According to DFT (LDA), the anatase polymorph of TiO2 with substitution of 1 Ti by Ga and 1 O by Cl in every 16 formula units (lowest arrangement found, stress-free, space group P1, the ideal anatase cell's axes a ≤ b, single domain at 0 K and fixed strain) (remark: the same calculation in r2SCAN+rVV10 missed its lab check; the cell is polar, so this may be a frozen ferroelectric's response) has an isotropic average of the static dielectric tensor of 41.6, a static k-value in the a direction of 44.7, a static κ along the b axis of 53.6 and a zero-frequency relative permittivity for E ∥ c of 26.5.